[SnF2(OH)3(H2O)]− in water (octahedral coordination, spin singlet) was studied in B3LYP-D4/C-PCM with no outer waters, where its bond length d(Sn-F) equals 2.033 Å, its d_min(Sn–OH) equals 2.025 Å, its longest Sn–O(hydroxide) bond length equals 2.034 Å and its Sn–OH2 bond length equals 2.329 Å.